Computed values

| crystal | system | method | remark | result |
|---|---|---|---|---|
| 2H-WSe₂ (P63/mmc) substitutionally doped with manganese to 6.7×10²⁰ cm⁻³ (4.17% of the tungsten sites) | bulk layered crystal, periodic neutral dopants, undoped r2SCAN+rVV10 lattice, site symmetry mm2, no SOC | LAK on r²SCAN+rVV10 geometries | not checked against measurements; another form is close in energy, and other methods may prefer it | energy of the conduction valley at 0.25 of the way from K to H relative to the band edge in the undoped host 0.263 eV; doping-induced change in the energy of the electron valley at 0.25 along the K→H line above the conduction band edge -0.017 eV; energy depth of the K valence valley under the valence band edge, undoped host 0.222 eV |
| 2H-WS₂ (P63/mmc) substitutionally doped with technetium to 7.7×10²⁰ cm⁻³ (4.17% of the tungsten sites) | bulk layered crystal, periodic neutral dopants, undoped r2SCAN+rVV10 lattice, site symmetry mm2, no SOC | r²SCAN on r²SCAN+rVV10 geometries | not checked against measurements; another form is close in energy, and other methods may prefer it | energy of the conduction valley at 0.25 of the way from K to H relative to the band edge in the undoped host 0.169 eV |
| 2H-WSe₂ (P63/mmc) substitutionally doped with chlorine to 5.0×10²⁰ cm⁻³ (1.56% of the selenium sites) | ordered uncharged dopants in a bulk layered crystal, r2SCAN+rVV10-optimized lattice of the undoped material, spin-orbit effects ignored | TASK on r²SCAN+rVV10 geometries | not checked against measurements; its carriers are neither clearly free nor bound | energy of the conduction valley at 0.25 of the way from K to H relative to the band edge in the undoped host 0.096 eV; doping-induced change in the energy of the electron valley at 0.25 along the K→H line above the conduction band edge 0.064 eV; energy depth of the K valence valley under the valence band edge, undoped host 0.222 eV; change on doping of the energy by which the K valence valley sits below E_V -0.007 eV |
| 2H-WSe2 (P63/mmc) with Hf on 4.17% of the W sites (6.7×10²⁰ cm⁻³) | bulk layered crystal, periodic array of neutral dopants, at the undoped r2SCAN+rVV10 lattice, no spin-orbit coupling | TASK on r²SCAN+rVV10 geometries | not checked against measurements; its carriers are neither clearly free nor bound | energy of the conduction valley at 0.25 of the way from K to H relative to the band edge in the undoped host 0.096 eV; doping-induced change in the energy of the electron valley at 0.25 along the K→H line above the conduction band edge 0.023 eV; energy depth of the K valence valley under the valence band edge, undoped host 0.222 eV |
| 2H-MoSe₂ (P63/mmc) substitutionally doped with carbon to 6.7×10²⁰ cm⁻³ (2.08% of the selenium sites) | ordered uncharged dopants in a bulk layered crystal, r2SCAN+rVV10-optimized lattice of the undoped material, spin-orbit effects ignored | r²SCAN on r²SCAN+rVV10 geometries | not checked against measurements | energy of the conduction valley at 0.25 of the way from K to H relative to the band edge in the undoped host 0.179 eV; doping-induced change in the energy of the electron valley at 0.25 along the K→H line above the conduction band edge -0.024 eV; energy depth of the K valence valley under the valence band edge, undoped host 0.322 eV; change on doping of the energy by which the K valence valley sits below E_V -0.145 eV |
| 2H-WSe2 (P63/mmc) with N on 1% of the Se sites (3.2×10²⁰ cm⁻³) | bulk layered crystal, periodic array of neutral dopants, at the undoped r2SCAN+rVV10 lattice, no spin-orbit coupling | r²SCAN on r²SCAN+rVV10 geometries | not checked against measurements; its carriers are neither clearly free nor bound | energy of the conduction valley at 0.25 of the way from K to H relative to the band edge in the undoped host 0.256 eV; doping-induced change in the energy of the electron valley at 0.25 along the K→H line above the conduction band edge -0.027 eV; energy depth of the K valence valley under the valence band edge, undoped host 0.224 eV |
| 2H-MoSe₂ (P63/mmc) substitutionally doped with hafnium to 6.7×10²⁰ cm⁻³ (4.17% of the molybdenum sites) | ordered uncharged dopants in a bulk layered crystal, r2SCAN+rVV10-optimized lattice of the undoped material, spin-orbit effects ignored | r²SCAN on r²SCAN+rVV10 geometries | not checked against measurements | energy of the conduction valley at 0.25 of the way from K to H relative to the band edge in the undoped host 0.179 eV; doping-induced change in the energy of the electron valley at 0.25 along the K→H line above the conduction band edge 0.006 eV; energy depth of the K valence valley under the valence band edge, undoped host 0.323 eV; change on doping of the energy by which the K valence valley sits below E_V -0.091 eV |
| 2H-MoSe₂ (P63/mmc) substitutionally doped with iron to 6.7×10²⁰ cm⁻³ (4.17% of the molybdenum sites) | bulk layered crystal, periodic neutral dopants, undoped r2SCAN+rVV10 lattice, site symmetry mm2, no SOC | LAK on r²SCAN+rVV10 geometries | not checked against measurements; another form is close in energy, and other methods may prefer it | energy of the conduction valley at 0.25 of the way from K to H relative to the band edge in the undoped host 0.172 eV; doping-induced change in the energy of the electron valley at 0.25 along the K→H line above the conduction band edge -0.032 eV; energy depth of the K valence valley under the valence band edge, undoped host 0.313 eV; change on doping of the energy by which the K valence valley sits below E_V 0.078 eV |